Computed values

Lu2HBr2 [R-3m]; r2SCAN+rVV10; crystal density: 7.67 g cm⁻³; ΔE vs. competing phases: 130 meV atom⁻¹; atomisation energy per atom: 4.13 eV/atom; DOS(E_F): 0.65 per eV per atom
Ho2S3 (holmium(III) sulfide) [Immm]; r2SCAN+rVV10; crystal density: 5.59 g cm⁻³; ΔE vs. competing phases: 21 meV atom⁻¹; vs measured: Ho2S3 (δ, P21/m): density 6.06 g/cm³
KCu2S2 [Pnma]; r2SCAN+rVV10; crystal density: 4.27 g cm⁻³; ΔE vs. competing phases: 33 meV atom⁻¹; atomisation energy per atom: 3.74 eV/atom; DOS(E_F): 0.59 per eV per atom
BaTiS3 (barium titanium sulfide) [Cmc2_1]; r2SCAN meta-GGA; crystal density: 4.00 g cm⁻³; ΔE vs. competing phases: -12 meV atom⁻¹; atomisation energy per atom: 5.06 eV/atom
CuK2SbCl6 [Fm-3m]; r2SCAN+rVV10; crystal density: 3.01 g cm⁻³; ΔE vs. competing phases: 56 meV atom⁻¹; atomisation energy per atom: 3.12 eV/atom
CdMoTeO6 (cadmium telluromolybdate) [P-42_1m]; r2SCAN+D4; crystal density: 5.69 g cm⁻³; ΔE vs. competing phases: 1 meV atom⁻¹; vs measured: density 5.59 g/cm³ (tetragonal, directly measured density)
Nb2N3 [Immm]; r2SCAN meta-GGA; crystal density: 6.28 g cm⁻³; ΔE vs. competing phases: 28 meV atom⁻¹; atomisation energy per atom: 6.56 eV/atom; DOS(E_F): 0.26 per eV per atom
Ac7Na3Cs4O14 [R3m]; r2SCAN meta-GGA; crystal density: 6.98 g cm⁻³; ΔE vs. competing phases: 34 meV atom⁻¹; atomisation energy per atom: 5.24 eV/atom
RbHgAs [Cmcm]; r2SCAN meta-GGA; crystal density: 5.59 g cm⁻³; ΔE vs. competing phases: 36 meV atom⁻¹; atomisation energy per atom: 1.78 eV/atom
Cr2CoN3 [P3m1]; r2SCAN meta-GGA; crystal density: 6.67 g cm⁻³; ΔE vs. competing phases: 189 meV atom⁻¹; atomisation energy per atom: 4.73 eV/atom; DOS(E_F): 0.07 per eV per atom
Th2CN [I4_1/amd]; r2SCAN meta-GGA; crystal density: 11.06 g cm⁻³; ΔE vs. competing phases: -4 meV atom⁻¹; atomisation energy per atom: 7.17 eV/atom; DOS(E_F): 0.33 per eV per atom
UV2O8 (uranyl metavanadate) [Pban]; r2SCAN+rVV10; crystal density: 5.55 g cm⁻³; ΔE vs. competing phases: 41 meV atom⁻¹; atomisation energy per atom: 6.25 eV/atom; vs measured: UV2O8 (orthorhombic, Pnma): density 4.43 g/cm³ (experimental density)
Be2LiO2 [R-3m]; r2SCAN+rVV10; crystal density: 2.35 g cm⁻³; atomisation energy per atom: 5.16 eV/atom; DOS(E_F): 0.093 per eV per atom
Ta2Se [P4/nmm]; optB86b-vdW; crystal density: 12.91 g cm⁻³; DOS(E_F): 0.686 per eV per atom
Pb2NaSbTe4 [C2/m]; r2SCAN+rVV10; crystal density: 6.80 g cm⁻³; ΔE vs. competing phases: 3 meV atom⁻¹; atomisation energy per atom: 3.03 eV/atom
SnGd2Br2 [P-3m1]; r2SCAN+rVV10; crystal density: 6.21 g cm⁻³; ΔE vs. competing phases: 45 meV atom⁻¹; atomisation energy per atom: 4.50 eV/atom; DOS(E_F): 0.06 per eV per atom
PdRb3H5 [P4/mbm]; r2SCAN meta-GGA; crystal density: 3.40 g cm⁻³; ΔE vs. competing phases: -1 meV atom⁻¹; atomisation energy per atom: 2.33 eV/atom
YCaLiN2 [P3m1]; r2SCAN+rVV10; crystal density: 3.77 g cm⁻³; ΔE vs. competing phases: 82 meV atom⁻¹; atomisation energy per atom: 4.77 eV/atom
T2 phase W5SiB2; r2SCAN meta-GGA; crystal density: 15.95 g cm⁻³; ΔE vs. competing phases: -14 meV atom⁻¹; atomisation energy per atom: 7.38 eV/atom; DOS(E_F): 0.48 per eV per atom
Ga4FeScSi [P4/mmm]; r2SCAN meta-GGA; crystal density: 6.10 g cm⁻³; ΔE vs. competing phases: 118 meV atom⁻¹; atomisation energy per atom: 3.80 eV/atom; DOS(E_F): 0.33 per eV per atom
NiLuBN [P4/nmm]; r2SCAN meta-GGA; crystal density: 9.98 g cm⁻³; ΔE vs. competing phases: -10 meV atom⁻¹; atomisation energy per atom: 6.21 eV/atom; DOS(E_F): 0.29 per eV per atom
Ba2KSbS4 [Cm]; r2SCAN+rVV10; crystal density: 3.76 g cm⁻³; atomisation energy per atom: 4.22 eV/atom
In2HoLi [Fm-3m]; r2SCAN meta-GGA; crystal density: 7.17 g cm⁻³; ΔE vs. competing phases: 43 meV atom⁻¹; DOS(E_F): 0.28 per eV per atom
PbCsClF2 [P3m1]; DFT (PBEsol); crystal density: 5.41 g cm⁻³